crystal  space group  case  functional  result
AuPS4  #2  -  hybrid DFT (HSE06)  calculated energy band gap 1.87 eV
CsRbSe  #62  -  hybrid DFT (HSE06)  calculated direct gap E_g^dir 2.95 eV
La2Ni8Zn9  #166  -  DFT (r2SCAN)  crystal density 8.12 g/cm³; atomization energy per atom 3.30 eV atom⁻¹; D(E_F) 0.60 per eV per atom
Cs2HfO3  Cmcm  -  G₀W₀@r2SCAN, before the exciton  calculated G0W0 band gap without excitonic effects 6.25 eV
BeGeF4  P21/m  -  DD-RSH-CAM with spin-orbit coupling  calculated DD-RSH-CAM minimum direct gap minus fundamental gap 0.24 eV
Tl4Ba3O5  #160  -  DFT (r2SCAN)  r2SCAN-calculated ε_inf 6.66
Li3Fe2P3O8  #6  element: Fe  PBEsol+U+V  average Hubbard interaction ⟨U⟩ by the linear-response (LR) method 7.10 eV; average metal–ligand intersite Hubbard V from linear response 1.19 eV; d character of the VBM (PBEsol+U+V) 3 %
Sb2Te2Se  #160  temperature: 300  a constant relaxation time in r2SCAN with spin-orbit coupling  undoped Seebeck coefficient at 300 K 32 uV/K
Ba2NbO3(BO3)  R3m  -  DFT (r2SCAN)  average volume per atom 14.4 Å^3/atom
Zr3Ni8Ga5  #221  -  DFT (PBE)  average volume per atom 13.9 Å^3/atom
AlVO4  #82  -  hybrid DFT (HSE06)  calculated direct gap E_g^dir 5.19 eV
Mn3Os3SiAs2  #189  -  DFT (r2SCAN)  net magnetic moment μ 1.46 μB/atom